Calculated properties

According to r2SCAN+rVV10, a film of AlAs(110) on MgTe2(110) has a work of separation of 0.804 J/m², a shortest distance across of 2.71 Å and an interface dipole of 0.159 eV.
According to r2SCAN+rVV10, a film of Nb2GaC(0001) on cubic GeTe(111) (remark: this method failed a lab check: work of separation) has a work of separation of 2.72 J/m².
According to r2SCAN+rVV10, a film of PrCd(100) on Cs2HgO2(001) (remark: this method failed a lab check: work of separation) has a work of separation of 1.75 J/m².
At the r2SCAN+rVV10 level, a film of TiO2(110) [P4_2/mnm] on CdGeAs2(101) shows a work of separation of 0.449 J/m², a shortest distance across of 2.33 Å and an interface dipole of 0.390 eV.
According to r2SCAN+rVV10, a film of Pt2Ge(10-10) on BaO(100) (remark: this method failed a lab check: work of separation) has a work of separation of 1.15 J/m².
At the r2SCAN+rVV10 level, a film of Zr(10-11) on MgO(100) (remark: this method failed a lab check: work of separation) shows a work of separation of 1.13 J/m².
According to r2SCAN+rVV10, R-3m PtCoO2(0001) on P63/mmc Tb(10-10), fit 4 has a work of separation of 6.42 J/m², a shortest distance across of 2.69 Å and a contact potential of 1.88 eV.
At the r2SCAN+rVV10 level, a film of Li2S(110) on BaO(100) shows a work of separation of 0.696 J/m², a shortest distance across of 1.93 Å and an interface dipole of 2.16 eV.
At the r2SCAN+rVV10 level, a film of KMgF3(100) on Ba2SnO4(001) shows a work of separation of 2.06 J/m², a shortest distance across of 1.96 Å and an interface dipole of 0.782 eV.
According to r2SCAN+rVV10, a film of hexagonal BN(0001) on SrCO3(100) has a work of separation of 0.349 J/m², a shortest distance across of 2.74 Å and an interface dipole of -0.0990 eV.
At the r2SCAN+rVV10 level, a film of KCl(100) on rhombohedral GeTe(11-20), coincidence cell 2 shows a work of separation of 0.206 J/m², a shortest distance across of 3.71 Å and an interface dipole of -0.331 eV.
According to r2SCAN+rVV10, a film of MgCN2(01-12) on Zn2SnO4(101) [spinel (111)] has a work of separation of 1.14 J/m², a shortest distance across of 1.97 Å and an interface dipole of -0.00177 eV.
At the r2SCAN+rVV10 level, Fm-3m NaF(100) on 4H SiC(10-10) shows a work of separation of 0.945 J/m², a shortest distance across of 1.74 Å and an interface dipole of -2.16 eV.
According to r2SCAN+rVV10, a film of BiOCl(001) on MoSe2(0001) has a work of separation of 0.267 J/m², a shortest distance across of 3.51 Å and an interface dipole of -0.0393 eV.
At the r2SCAN+rVV10 level, a film of Pt(110) on TiRe(110), coincidence cell 3 shows a work of separation of 5.44 J/m², a shortest distance across of 2.53 Å and a contact potential of 0.829 eV.
According to r2SCAN+rVV10, a film of HoHg(110) on ZrSe3(001) (remark: this method failed a lab check: work of separation) has a work of separation of 2.02 J/m².
At the r2SCAN+rVV10 level, F-43m InP(100) on Pm-3m Mg3NF3(100) shows a work of separation of 0.937 J/m², a shortest distance across of 2.26 Å and an interface dipole of 1.08 eV.
According to r2SCAN+rVV10, a film of tetragonal BaTiO3(100) on SrTiO3(100) has a work of separation of 2.75 J/m² and a shortest distance across of 2.02 Å.
According to r2SCAN+rVV10, a film of NaBr(110) on GaSe(0001) [P6_3/mmc] has a work of separation of 0.193 J/m², a shortest distance across of 3.37 Å and an interface dipole of 0.167 eV.
According to r2SCAN+rVV10, a film of GaF3(11-20) on BaAl2Te4(100) has a work of separation of 0.562 J/m², a shortest distance across of 2.59 Å and an interface dipole of 1.99 eV.
According to r2SCAN+rVV10, a film of Li2S(110) on tetragonal BaTiO3(110) has a work of separation of 1.23 J/m², a shortest distance across of 2.01 Å and an interface dipole of 1.20 eV.
At the r2SCAN+rVV10 level, a film of Pt(111) on WN(0001), coincidence cell 2 shows a work of separation of 6.78 J/m², a shortest distance across of 2.64 Å and a contact potential of 0.504 eV.
According to r2SCAN+rVV10, a film of ScNi2(100) on CdCl2(0001) (remark: this method failed a lab check: work of separation) has a work of separation of 0.623 J/m².
At the r2SCAN+rVV10 level, a film of TiB2(0001) on Ti3AlC2(0001) shows a work of separation of 8.38 J/m², a shortest distance across of 2.42 Å and a contact potential of 1.37 eV.
According to r2SCAN+rVV10, a film of KBr(100) on SrGd2O4(001) has a work of separation of 0.435 J/m², a shortest distance across of 2.71 Å and an interface dipole of -0.532 eV.
According to r2SCAN+rVV10, a film of Li3Sb(110) on CdTe(110) has a work of separation of 1.04 J/m², a shortest distance across of 2.78 Å and an interface dipole of -0.0859 eV.
According to r2SCAN+rVV10, Fm-3m LiH(100) on F-43m GaN(100) has a work of separation of 2.20 J/m², a shortest distance across of 1.61 Å and an interface dipole of -1.65 eV.
According to r2SCAN+rVV10, a film of BaCu2Se2(101) on Sb2Te2Se(0001) has a work of separation of 0.361 J/m² and a shortest distance across of 2.71 Å.
According to r2SCAN+rVV10, a film of tetragonal MoO2(101) on MoN(11-20) has a work of separation of 3.70 J/m² and a shortest distance across of 2.04 Å.
According to r2SCAN+rVV10, Im-3m Cs(110) on P42/mnm V8N(100), fit 2 has a work of separation of 1.06 J/m², a shortest distance across of 3.52 Å and a contact potential of -2.64 eV.
At the r2SCAN+rVV10 level, a film of TiAl(101) on hexagonal GaN(11-20) (remark: this method failed a lab check: work of separation) shows a work of separation of 2.71 J/m².
At the r2SCAN+rVV10 level, a film of CoSi2(110) on SrO(100) (remark: this method failed a lab check: work of separation) shows a work of separation of 0.703 J/m².